First-principles data

r²SCAN gives Hf2CuZn6 (space group P-3m1) an energy of formation of -0.17 eV/atom.
PBEsol gives Ta2Nb2CN3 (space group P-3m1) an energy of formation of -0.99 eV/atom.
HSE06 gives Zn3N2 (space group Ia-3) (remark: doubtful: it includes the strain energy of another functional's geometry) an energy of formation of 0.06 eV/atom. In experiments on it, the formation enthalpy is -22.2 kJ/mol, or -0.046 eV/atom (cubic D5_3 type, 298 K).
PBEsol predicts that LiAgHgSiSe4 (space group Pc) has an energy of formation of -0.48 eV/atom.
TPSS gives Ba2Sc2O2Te3 (space group C2/m) (remark: doubtful: it includes the strain energy of another functional's geometry) an energy of formation of -2.25 eV/atom.
r²SCAN gives Hg2SnGeAs3P (space group P1) an energy of formation of -0.01 eV/atom.
PBEsol predicts that Zr6ON3 (space group R3) has an energy of formation of -1.79 eV/atom.
r²SCAN gives CaFeO2Cl (space group C2/m) an energy of formation of -2.32 eV/atom.
HSE06 gives Ca4La2As3O2 (space group I4/mmm) (remark: doubtful: it includes the strain energy of another functional's geometry) an energy of formation of -2.03 eV/atom.
SevenNet-0 (machine-learned potential) gives ZrNi8 (space group I4/mmm) an energy of formation of -0.17 eV/atom.
HSE06 predicts that Pt2Ni3Al5 (space group P4/mmm) (remark: doubtful: it includes the strain energy of another functional's geometry) has an energy of formation of -0.87 eV/atom.
r²SCAN predicts that CdHg3S2TeSe (space group Amm2) has an energy of formation of -0.30 eV/atom.
HSE06 predicts that V4ZnC2S (space group P-6m2) (remark: doubtful: it includes the strain energy of another functional's geometry) has an energy of formation of -0.66 eV/atom.
MACE-MPA-0 (machine-learned potential) predicts that Fe6Ge2P (space group P-62m) has an energy of formation of -0.20 eV/atom.
PBEsol gives HfZr5VSb2 (space group Amm2) an energy of formation of -0.45 eV/atom.
MACE-MPA-0 (machine-learned potential) predicts that Fe7Ir (space group I4/mmm) has an energy of formation of -0.02 eV/atom.
r2SCAN+SOC gives V10Ge7 (space group P-31m) an energy of formation of -0.36 eV/atom.
MACE-MPA-0 (machine-learned potential) predicts that Hf2TaTiV4Ge4 (space group Amm2) has an energy of formation of -0.53 eV/atom.
optB88-vdW gives Cd2Ta2O7 (space group C2/m) (remark: doubtful: it includes the strain energy of another functional's geometry) an energy of formation of -2.58 eV/atom.
PET-OMAD-S (machine-learned potential) gives Y4NbN5 (space group I4) (remark: doubtful) an energy of formation of -1.74 eV/atom.
HSE06 predicts that BaAg2GeS4 (space group I222) has an energy of formation of -0.91 eV/atom.
rev-vdW-DF2 gives a freestanding sheet of Ge2Sb2Se5 (space group P-3m1) (number of layers: 1) an energy of formation of -0.23 eV/atom.
MACE-MPA-0+D3(BJ) (machine-learned potential) gives AlIn3Ga6P10 (space group P1) an energy of formation of -0.34 eV/atom.
r²SCAN predicts that ReMoAu10 (space group Imm2) has an energy of formation of 0.31 eV/atom.
PET-MAD-S 1.6 (machine-learned potential) predicts that PtBiS (space group P213) has an energy of formation of -0.38 eV/atom.
LDA gives NbV3Mo2Si4 (space group Amm2) (remark: doubtful: it includes the strain energy of another functional's geometry) an energy of formation of -0.47 eV/atom.
HSE06 gives Y3Au2Ag3 (space group P-62m) (remark: doubtful: it includes the strain energy of another functional's geometry) an energy of formation of -0.57 eV/atom.
PBEsol gives SnC (space group C2/m) an energy of formation of 0.72 eV/atom.
HSE06 gives K4AgAuBr10 (space group P4mm) an energy of formation of -1.06 eV/atom.
PBEsol gives Y8CuAu5Zn2 (space group I4/mmm) an energy of formation of -0.67 eV/atom.
SevenNet-l3i5+D3(BJ) (machine-learned potential) predicts that a sheet of ZrP2O6F2 (space group P-3m1) (1 layer) has an energy of formation of -2.69 eV/atom.
r²SCAN predicts that Ac4Cd4AsP3O4 (space group I4mm) has an energy of formation of -2.01 eV/atom.